Calculated properties

| compound | system | theory | remark | ionisation energy (from the bulk band edge, mean of both faces) [eV] |
|---|---|---|---|---|
| a free-standing (100) film of 8 cation layers cut from polar orthorhombic (Pca21) ZrO2 | polar axis c, with 2 H2O taken up on each face per 26 Å² cell | r2SCAN+rVV10 | the same calculation in HSE06 missed its lab check; sensitive to the arrangement of H; the k-mesh can miss a band edge | 6.30 |
| freestanding (010)-oriented monoclinic Hf₀.₅Zr₀.₅O₂ (P21/c) thin film with a thickness of 6 cation layers | Hf/Zr alternating plane by plane, coverage of 2 added O (as peroxide) per 27 Å² on each face | one-shot HSE06 on r2SCAN+rVV10 orbitals and geometries | this method missed its lab check; the k-mesh can miss a band edge | 8.91 |